First-principles data

Task: estimate the PBEsol result for SrPd2AsP (Fmm2).
Answer: unit-cell edge length a 6.034 Å, unit-cell parameter b 6.051 Å, c-axis length 10.01 Å, volumetric mass density 7.384 g/cc, mean nearest-neighbor separation 2.585 Å and mean separation ⟨d⟩ between arsenic and its 5 closest neighbors 2.535 Å

Task: estimate the r²SCAN+D4 result for a sheet of ZnGa2S4.
Answer: ionisation energy 5.48 eV

Task: estimate the PBEsol result for a neutral H interstitial in Ni3Al5 (P4/mmm) (32-atom cell).
Answer: maximum change in position of a host atom 0.301 Å

Q: What does PBEsol give for SiO2 (silica) (Ima2)?
A: The unit-cell edge length a is 9.872 Å, the unit-cell parameter b is 8.574 Å and the c-axis length is 5.119 Å.

Experiment gives CdSe (hexagonal, P63mc) an electron affinity of 4.95 eV.
Q: What does PBE0@PBE give for a (110)-oriented surface of sphalerite-type cadmium selenide (slab thickness = 12.9 Å)?
A: The E_vac − E_CBM is 3.97 eV.

Task: estimate the r2SCAN result for Zr substituting for Hf (3-fold site) in HfMoN2 (P-6) (16.7% Zr doping).
Answer: unit-cell edge length a 5.241 Å, c-axis length 5.817 Å and lattice volume change on a per-atom basis 0.234 %

Q: What does vdW-DF-C09 give for a free-standing 2D crystal of CoTe2 (cobalt ditelluride) (P-3m1) (layer number N = 1)?
A: The cleavage energy Ecl is 0.96 J m-2.

Task: estimate the HSE06+D3(BJ)-ATM result for Ga12Te9Se2S (P31m).
Answer: theoretical band gap 0.92 eV